gas-phase dissociation CoCp(CO)(thf) → Co(CO)(thf) + Cp, thf: tetrahydrofuran / B2GP-PLYP-D3(BJ)//ωB97X-D3(BJ) (remark: not checked against measurements; a ground state's spin is unsure; spin-contaminated; an electronic state is unsure) / BDE(0 K): 2.93 eV
the gas-phase dissociation BMe3(SMe2) → BMe3 + Me2S / ωB97M-V//ωB97X-D3(BJ) (remark: not checked against measurements) / BDE(0 K): 0.27 eV